Computed values

When F₆NdPr (space group C2, No. 5) is calculated with r2SCAN (on a learned potential's structures, which DFT didn't relax again where its forces were small, with any size correction from that potential's own relaxations), the Em (F vacancy, 3D) is 0.21 eV.